First-principles data

PBE predicts that tetragonal TlGa2P3 (space group I-4m2) has an elastic Debye temperature of 319.0 K.

Stillinger-Weber (force field) predicts that rhombohedral ordered ZnS0.6Se0.4 (space group R3m) (under uniaxial strain of -1% in the [1-100] direction) has an energy relative to the unstrained cell of 0.545 meV/atom and a uniaxial stress, positive in tension of -0.828 GPa.

PET-OMat-S (machine-learned potential) predicts that monoclinic ordered InP0.75Sb0.25 (space group Cm) has a volume of 29 Å³/atom.

PBE gives trigonal CdHgZn2S4 (space group P3m1) (under 4 GPa pressure) a hole mass (harmonic mean over directions) of 0.340 m_e.

PBEsol predicts that tetragonal VRh2Sn (space group I4/mmm) (under biaxial strain of +0.5% in the (001) plane) has a density of states within about 0.2 eV of the Fermi level of 0.835 states/eV per atom, a mean Fermi velocity of 2.237 10⁵ m/s, a spin polarisation near the Fermi level of 69.05 %, a largest spin moment on one atom of 1.073 μB, an energy relative to the unstrained cell of 0.628 meV/atom and a mean in-plane stress, positive in tension of 1.403 GPa.

PET-MAD-S 1.6 (machine-learned potential) predicts that tetragonal ordered Ge0.25Si0.75 (space group P-4m2) has an energy of formation of 0.0 eV/atom.

SevenNet-l3i5 (machine-learned potential) gives tetragonal Pb2HfNbO6 (space group P4/mmm) an energy of formation of -2.2 eV/atom.

r2SCANh predicts that InAlO3 (space group P63/mmc) has a calculated band gap of 3.6 eV.

GFN1-xTB (tight binding) predicts that InGa2N3 (space group P3m1) has a volume of 14 Å³/atom.

PBEsol gives β-Ge3N4 (space group P6_3/m) a lattice constant a of 8.051 Å, a lattice constant c of 3.082 Å, a density of 5.258 g/cm³, a mean distance to the nearest neighbour of 1.836 Å and a shortest distance from Ge to another atom of 1.834 Å. Experimentally, Ge3N4 (P63/m) has a = 8.038, c = 3.074 Å (β). Experimentally, Ge3N4 (rhombohedral, R-3) has a density of 5.25 g/cm³ (pycnometry).

MS2 gives trigonal WO2 (space group P3_221) (under 9 GPa pressure) a density of states within about 0.2 eV of the Fermi level of 0.267 states/eV per atom.

PBEsol gives rhombohedral MgGeTi2O6 (space group R3) (under biaxial strain of -3% in the (11-20) plane) a lattice constant c of 13.79 Å, a density of 4.552 g/cm³, a mean distance to the nearest neighbour of 1.908 Å, a shortest distance from O to its first shell of neighbours of 1.836 Å, a longest distance from O to its first shell of neighbours of 2.425 Å and a strain normal to the (11-20) plane of 2.958 %.

r2SCAN gives KBiTi2O6 (space group Fm-3m) a mean electron mass of 0.31 m_e.

rev-vdW-DF2 predicts that WMoSTe3 (space group Imm2) (-3% biaxial strain in the (010) plane) has a mean in-plane stress, positive in tension of -5.676 GPa.

SevenNet-l3i5+D3(BJ) (machine-learned potential) predicts that rhombohedral AgTaO3 (space group R-3c) has an energy of formation of -2.0 eV/atom.

PBEsol gives Cs2LiSbI6 (space group Fm-3m) (at 1.5 GPa) (remark: without LO-TO splitting) a top optical phonon of 251 cm-1.

r2SCAN gives hexagonal RbSn2AsBr2 (space group P-6m2) an elastic constant C44 of 17.32 GPa, a Poisson's ratio (Hill average) of 0.323, a longitudinal speed of sound in a polycrystal of 3.119 km/s, a transverse speed of sound in a polycrystal of 1.594 km/s and an elastic Debye temperature of 166.8 K.

SCAN predicts that cubic PtMg2 (space group Fm-3m) (remark: doubtful) has a mean Fermi velocity of 9.991 10⁵ m/s.

PBE gives trigonal Ba3ZrTi2O9 (space group P-3m1) a calculated smallest direct gap of 2.340 eV.

r2SCAN predicts that NbVO5 (space group Pmn21) (-1% uniaxial strain along [010]) has a longest distance from Nb to its first shell of neighbours of 1.947 Å and a mean transverse strain of 0.166 %.

r2SCAN gives monoclinic ordered Ge0.375Si0.625 (space group Cm) (ε_biax = +3% in the (100) plane, all other strains zero) a mean distance to the nearest neighbour of 2.405 Å, a shortest distance from Si to its first shell of neighbours of 2.375 Å and a longest distance from Si to its first shell of neighbours of 2.507 Å.

PBEsol predicts that tetragonal LuInN2 (space group P4/mmm) (remark: doubtful) has a density of states within about 0.2 eV of the Fermi level of 0.020 states/eV per atom.

PBE predicts that hexagonal MoSiC2 (space group P6_3mc) (under 6 GPa pressure) has a lattice constant a of 3.084 Å, a lattice constant c of 11.09 Å, a density of 5.380 g/cm³, a mean distance to the nearest neighbour of 1.919 Å and a mean distance from the Mo site to its 4 nearest neighbours of 2.039 Å.

PET-OMat-S (machine-learned potential) predicts that monoclinic Mo6C5 (space group C2/m) has a volume of 11 Å³/atom.